DFT results

When a SrPd2In(11-20) slab (space group R-3m) (film thickness 11.5 Å) is calculated with HSE, the density of states within about 0.2 eV of the Fermi level is 0.443 states/eV per atom.

When neutral antisite Zn on the Hf sublattice (13-fold site) in Hf3Pt2PdZnIn2 (space group Cm) (simulation box of 27 atoms) is calculated with GGA-PBEsol (remark: doubtful: it relaxed to a cell whose proportions differ from the given one's by over 8%), the density of states within about 0.4 eV of the Fermi level is 0.445 states/eV per atom.